C6H8Cl4N4Pd [P21/c] was studied in r2SCAN+rVV10, where its per-atom electron population of the occupied Pd(4d) states equals 8.8, its barycentre of the filled part of the Pd 4d band referenced to the valence band edge Ev equals -1.36 eV, its per-atom electron population of the occupied C(2p) states equals 2.7, its barycentre of the filled part of the C 2p band referenced to the valence band edge Ev equals -5.64 eV, its per-atom electron population of the occupied N(2p) states equals 3.1 and its barycentre of the filled part of the N 2p band referenced to the valence band edge Ev equals -7.00 eV.

BaBiAlSe4 [P21/m] was studied in r2SCAN+rVV10, where its per-atom electron population of the occupied Se(4p) states equals 4.8 and its barycentre of the filled part of the Se 4p band referenced to the valence band edge Ev equals -1.96 eV.

Within r2SCAN+rVV10, Rb3Na3CdBr8 [R-3m] is found to have a per-atom electron population of the occupied Rb(4p) states of 6.0, a barycentre of the filled part of the Rb 4p band referenced to the valence band edge Ev of -9.06 eV, a per-atom electron population of the occupied Cd(4d) states of 10, a barycentre of the filled part of the Cd 4d band referenced to the valence band edge Ev of -6.65 eV, a per-atom electron population of the occupied Br(4p) states of 5.7 and a barycentre of the filled part of the Br 4p band referenced to the valence band edge Ev of -0.81 eV.

Rb3AcU2O9 [P-3m1] was studied in r2SCAN, where its per-atom electron population of the occupied Rb(4p) states equals 5.9, its barycentre of the filled part of the Rb 4p band referenced to the valence band edge Ev equals -9.36 eV, its per-atom electron population of the occupied Ac(6d) states equals 1.1, its barycentre of the filled part of the Ac 6d band referenced to the valence band edge Ev equals -2.40 eV, its per-atom electron population of the occupied Ac(5f) states equals 0.5 and its barycentre of the filled part of the Ac 5f band referenced to the valence band edge Ev equals -1.97 eV.

CaCo2N2 [I4/mcm] was studied in r2SCAN, where its per-atom electron population of the occupied Co(3d) states equals 7.6, its barycentre of the filled part of the Co 3d band referenced to the Fermi energy equals -2.41 eV, its per-atom electron population of the occupied N(2p) states equals 4.3 and its barycentre of the filled part of the N 2p band referenced to the Fermi energy equals -5.75 eV.

Y3Cu2In3 [P-62m] was studied in r2SCAN, where its per-atom electron population of the occupied In(5p) states equals 2.3 and its barycentre of the filled part of the In 5p band referenced to the Fermi energy equals -2.27 eV.

Within r2SCAN, Li2Mg2US6 [C2/m] is found to have a per-atom electron population of the occupied U(6d) states of 3.0, a per-atom electron population of the occupied U(5f) states of 2.8, a barycentre of the filled part of the U 5f band referenced to the valence band edge Ev of -1.23 eV, a per-atom electron population of the occupied S(3p) states of 4.8 and a barycentre of the filled part of the S 3p band referenced to the valence band edge Ev of -1.85 eV.

Within r2SCAN, PaCu2Sn [P63/mmc] is found to have a per-atom electron population of the occupied Sn(5s) states of 1.3, a barycentre of the filled part of the Sn 5s band referenced to the Fermi energy of -8.06 eV, a per-atom electron population of the occupied Sn(5p) states of 3.0 and a barycentre of the filled part of the Sn 5p band referenced to the Fermi energy of -3.04 eV.

Within r2SCAN, Ba2Pd3Ga2 [C2/m] is found to have a per-atom electron population of the occupied Ba(5p) states of 5.9, a barycentre of the filled part of the Ba 5p band referenced to the Fermi energy of -14.05 eV, a per-atom electron population of the occupied Pd(4d) states of 9.4, a barycentre of the filled part of the Pd 4d band referenced to the Fermi energy of -2.97 eV, a per-atom electron population of the occupied Ga(4s) states of 1.4 and a barycentre of the filled part of the Ga 4s band referenced to the Fermi energy of -6.23 eV.

Within r2SCAN+U, NiMn15O32 [R-3m] is found to have a per-atom electron population of the occupied Ni(3d) states of 8.0, a barycentre of the filled part of the Ni 3d band referenced to the valence band edge Ev of -3.58 eV, a per-atom electron population of the occupied Mn(3d) states of 4.8, a barycentre of the filled part of the Mn 3d band referenced to the valence band edge Ev of -3.65 eV, a per-atom electron population of the occupied O(2p) states of 4.8 and a barycentre of the filled part of the O 2p band referenced to the valence band edge Ev of -2.65 eV.

GaHfTe [P4/nmm] was studied in r2SCAN, where its per-atom electron population of the occupied Te(5s) states equals 1.7, its barycentre of the filled part of the Te 5s band referenced to the Fermi energy equals -12.05 eV, its per-atom electron population of the occupied Te(5p) states equals 4.2 and its barycentre of the filled part of the Te 5p band referenced to the Fermi energy equals -3.75 eV.

AgXeF9 [I4/m] was studied in r2SCAN+rVV10, where its per-atom electron population of the occupied Ag(4d) states equals 8.9, its barycentre of the filled part of the Ag 4d band referenced to the valence band edge Ev equals -2.93 eV, its per-atom electron population of the occupied Xe(5p) states equals 2.2, its barycentre of the filled part of the Xe 5p band referenced to the valence band edge Ev equals -8.11 eV, its per-atom electron population of the occupied F(2p) states equals 5.5 and its barycentre of the filled part of the F 2p band referenced to the valence band edge Ev equals -3.09 eV.